r2SCAN+rVV10 run on β-Si3N4(0001) covered with NH2 (6.0 nm⁻²) and NH (6.0 nm⁻²), band of the antisymmetric N-H stretch of NH2 bonded to Si (one mode per cell) at the reacting site after the step N-HfCl(NH2)2* + NH3 → N-Hf(NH2)3* + HCl (earlier: HfCl4 binds at N-H and loses Cl as HCl, then NH3 replaces the grafted group's Cl with NH2, releasing HCl (twice)), 1.5 nm² surface cell (remark: the product may have lower forms) finished: mean length of the bonds involved in the stretch = 1.013 Å, Cartesian harmonic force constant k coupling the two atoms along their bond = 41.4 eV/Å²
rev-vdW-DF2 run on α-cristobalite SiO2(101) surface with 4.9 single silanol groups per nm², band of the Si-O stretch of OH bonded to Si (mixed with the motion of the slab's own bonds; 2 modes per cell) at the reacting site after the step O-H* + BCl3 → O-BCl2* + HCl, 1.6 nm² surface cell (remark: the product may have lower forms) finished: mean length of the bonds involved in the stretch = 1.635 Å
rev-vdW-DF2 run on amorphous InGaZnO4 with 6.9 OH per nm², band of the O-H stretch of weakly hydrogen-bonded OH bonded to two Zn (one mode per cell) at the reacting site before the step O-HfCl3* + H2O → O-HfCl2(OH)* + HCl (earlier: HfCl4 binds at O-H and loses Cl as HCl), 1.2 nm² cell (remark: one small patch, and a learned potential made the glass; other bonds also changed, which the equation doesn't show) finished: mean length of the bonds involved in the stretch = 0.978 Å
rev-vdW-DF2 run on Si(001)-2×1 with adsorbed H on all spectator sites, band of the Si-H stretch of SiH bonded to three Si (one mode per cell) at the reacting site after the step BH3(g) → BH2* + H* (at neighbouring atoms of two dimers in one row (bare Si and bare Si)), 2.4 nm² surface cell (remark: the product may have lower forms) finished: mean length of the bonds involved in the stretch = 1.499 Å
rev-vdW-DF2 run on hydroxylated wurtzite ZnO(0001), with 5.6 bridging OH per nm², band of the O-H stretch of weakly hydrogen-bonded OH bonded to three Zn (one mode per cell) at the reacting site after the step O-H* + MoO2Cl2 → O-MoO2Cl* + HCl, 1.1 nm² cell (remark: the slab has an unscreened polarization field; the product may have lower forms) finished: mean length of the bonds involved in the stretch = 0.973 Å
rev-vdW-DF2 run on uncovered (0001) face of ruthenium, band of the C-C stretch of CH bonded to two C and Ru (mixed with the bend of CH bonded to two C and Ru; the 5th highest in wavenumber of 5 such; one mode per cell) at the reacting site after the step RuCp2 → Ru(C5H5)* + C5H5*, 1.0 nm² surface cell (remark: the product may have lower forms) finished: mean length of the bonds involved in the stretch = 1.473 Å
rev-vdW-DF2 run on Si0.5Ge0.5(100)-(2×1) at 1 ML Cl coverage (one Cl on each dimer atom), band of the Si-Cl stretch of Cl bonded to Si (4 modes per cell), 1.2 nm² surface cell (remark: one random arrangement of the alloy) finished: mean length of the bonds involved in the stretch = 2.061 Å
rev-vdW-DF2 run on hydroxylated monoclinic HfO2(001), with 7.6 bridging OH per nm², band of the Hf-Cl stretch of Cl bonded to Hf (one mode per cell) at the reacting site after the step O-H* + (O)2HfCl2* → (O)3HfCl* + HCl (earlier: HfCl4 binds at O-H and loses Cl as HCl, then the grafted group loses Cl as HCl to another O-H; one surface proton had also moved), 1.1 nm² cell (remark: the product may have lower forms) finished: mean length of the bonds involved in the stretch = 2.366 Å
rev-vdW-DF2 run on clean alpha-Al2O3 (0001), band of the Al-O stretch of O bonded to Al and Hf (one mode per cell) at the reacting site after the step HfCl3* → HfCl2* + Cl* (earlier: HfCl4 dissociates at its bond to Cl), 1.4 nm² surface cell (remark: other bonds also changed, which the equation doesn't show; the product may have lower forms) finished: mean length of the bonds involved in the stretch = 1.762 Å
rev-vdW-DF2 run on bare Mo(110), band of the antisymmetric C-H stretch of CH3 bonded to C (the highest in wavenumber of 3 such; one mode per cell) at the reacting site after the step ZnEt2 → ZnEt* + Et*, 1.1 nm² cell (remark: the product may have lower forms) finished: mean length of the bonds involved in the stretch = 1.100 Å